Q: What does DFT-PBE give for the (010) surface of MoW5 (space group Cmmm) (6.7 Å film)?
A: The DOS within ~0.2 eV of E_F is 0.882 states/eV per atom.

Q: What does DFT-PBE give for Ag2F (space group No. 164)?
A: The DOS within ~0.2 eV of E_F is 0.117 states/eV per atom.

Task: estimate the DFT-PBE result for Pb3SnC2Ge2 (space group No. 156).
Answer: DOS within ~0.2 eV of E_F 0.249 states/eV per atom

Task: estimate the AM05 result for Sr (space group No. 229).
Answer: DOS within ~0.2 eV of E_F 0.857 states/eV per atom and mean Fermi speed 3.373 10⁵ m/s

Task: estimate the revPBE result for the InAg3 (11-20) surface (space group No. 187) (4.6 Å thin film) (remark: doubtful).
Answer: DOS within ~0.2 eV of E_F 0.499 states/eV per atom

Task: estimate the DFT (LDA) result for a two-dimensional (2D) nanosheet of Sn2TeS2Se (space group No. 8) (1 ML).
Answer: DOS within ~0.2 eV of E_F 0.209 states/eV per atom

Q: What does DFT-PBEsol give for the (001) surface of Zr2Ag (space group I4/mmm) (17.9 Å film)?
A: The DOS within ~0.2 eV of E_F is 1.054 states/eV per atom.

Q: What does DFT-PBE give for ZrTiN (space group Cmmm)?
A: The DOS within ~0.2 eV of E_F is 0.543 states/eV per atom, the Hill-averaged shear modulus G_H is 104.5 GPa and the Young's modulus E in the Hill approximation is 264.1 GPa.

Q: What does rev-vdW-DF2 give for CrWSi4 (space group No. 12)?
A: The DOS within ~0.2 eV of E_F is 0.121 states/eV per atom.

Task: estimate the DFT-PBEsol result for the ordered Ta0.5Nb0.5Al3 (010) surface (space group No. 12) (5.7 Å thin film).
Answer: DOS within ~0.2 eV of E_F 0.690 states/eV per atom

Task: estimate the WC result for a film with its surfaces parallel to the (110) planes of CoSi2 (~10 Å thick).
Answer: DOS within ~0.2 eV of E_F 0.488 states/eV per atom

Q: What does DFT-PBEsol give for the (001) surface of RuCo4 (space group C2/m) (10.5 Å film)?
A: The DOS within ~0.2 eV of E_F is 1.499 states/eV per atom, the spin polarisation of the electronic states near the Fermi level is -27.40 % and the highest spin magnetic moment among all atomic sites is 1.645 μ_B.

Task: estimate the LDA (VWN) result for the Nb2Ti3N5 (001) surface (space group No. 71) (7.6 Å thin film).
Answer: DOS within ~0.2 eV of E_F 0.518 states/eV per atom

Task: estimate the DFT-PBEsol result for the Ni2Pd2PtFe (100) surface (space group No. 5) (6.5 Å thin film).
Answer: DOS within ~0.2 eV of E_F 1.171 states/eV per atom, spin polarisation of the electronic states near the Fermi level -64.87 % and highest spin magnetic moment among all atomic sites 3.121 μ_B

Task: estimate the DFT (LDA) result for the Cu2As (001) surface (space group No. 129) (5.9 Å thin film).
Answer: DOS within ~0.2 eV of E_F 0.457 states/eV per atom

Q: What does DFT-PBE give for NiRuHf2 (space group No. 123)?
A: The DOS within ~0.2 eV of E_F is 0.705 states/eV per atom and the mean Fermi speed is 4.148 10⁵ m/s.

Q: What does DFT (LDA) give for the (100) surface of Si9C (space group Imm2) (7.3 Å film)?
A: The DOS within ~0.2 eV of E_F is 0.252 states/eV per atom.

Task: estimate the DFT-PBEsol result for the (11-20) surface of CoRhAl (space group P3m1) (4.0 Å film).
Answer: DOS within ~0.2 eV of E_F 1.149 states/eV per atom, spin polarisation of the electronic states near the Fermi level -50.62 % and highest spin magnetic moment among all atomic sites 1.667 μ_B

Q: What does DFT-r2SCAN give for the PdIrGe (100) surface (space group No. 129) (3.9 Å thin film)?
A: The DOS within ~0.2 eV of E_F is 0.817 states/eV per atom.

Task: estimate the DFT-PBEsol result for the NiRu (101) surface (space group No. 123) (6.4 Å thin film).
Answer: DOS within ~0.2 eV of E_F 1.567 states/eV per atom

Task: estimate the DFT-r2SCAN result for the L12-ordered CuAu3 (111) surface (4.6 Å thin film) (remark: doubtful).
Answer: DOS within ~0.2 eV of E_F 0.297 states/eV per atom

Task: estimate the DFT-PBE result for the VTa2Si6 (001) surface (space group No. 21) (6.5 Å thin film).
Answer: DOS within ~0.2 eV of E_F 0.929 states/eV per atom

Task: estimate the DFT-PBEsol result for the D019 Co3Nb (0001) surface (4.1 Å thin film).
Answer: DOS within ~0.2 eV of E_F 2.017 states/eV per atom

Task: estimate the vdW-DF-cx result for CoFeB2 (space group No. 38).
Answer: DOS within ~0.2 eV of E_F 0.652 states/eV per atom, mean Fermi speed 2.038 10⁵ m/s, spin polarisation of the electronic states near the Fermi level -34.40 % and highest spin magnetic moment among all atomic sites 0.945 μ_B

Task: estimate the DFT-r2SCAN result for the (100) surface of Nb3V (space group Pmma) (9.6 Å film).
Answer: DOS within ~0.2 eV of E_F 0.997 states/eV per atom

Task: estimate the DFT-PBEsol result for CoCuSi2 (space group Pmc21).
Answer: DOS within ~0.2 eV of E_F 0.304 states/eV per atom

Q: What does DFT-PBEsol give for TlCu2Se2 (space group No. 139)?
A: The DOS within ~0.2 eV of E_F is 0.448 states/eV per atom.

Q: What does DFT (LDA) give for the Cu2CaSi2 (100) surface (space group No. 139) (6.1 Å thin film)?
A: The DOS within ~0.2 eV of E_F is 0.363 states/eV per atom.

Q: What does DFT-PBE give for the ordered Zr0.5Ti0.5Si2 (110) surface (space group No. 22) (8.6 Å thin film)?
A: The DOS within ~0.2 eV of E_F is 0.630 states/eV per atom.

Task: estimate the DFT-PBEsol result for the (010) surface of MnFe3 (space group Cmmm) (5.9 Å film) (remark: doubtful).
Answer: DOS within ~0.2 eV of E_F 1.240 states/eV per atom, spin polarisation of the electronic states near the Fermi level -10.28 % and highest spin magnetic moment among all atomic sites 2.506 μ_B

Task: estimate the MS2 result for the Cu3Au-type Au3Li (111) surface (4.6 Å thin film) (remark: doubtful).
Answer: DOS within ~0.2 eV of E_F 0.200 states/eV per atom

Task: estimate the DFT-r2SCAN result for the ZnCuAgPt (110) surface (space group No. 25) (4.5 Å thin film).
Answer: DOS within ~0.2 eV of E_F 0.350 states/eV per atom